ordered Mg0.125Zn0.875Se (F-43m), Cl-for-Se substitution, ordered alloy, 16e site, 3 Zn + 1 Mg neighbours at a mean 2.47 Å, pure elements as reservoirs by r2SCAN with HSE06 band edges (remark: not checked against measurements) → formation energy with the Fermi level at midgap -0.36 eV, favored charge state for the Fermi level at the gap center 1 e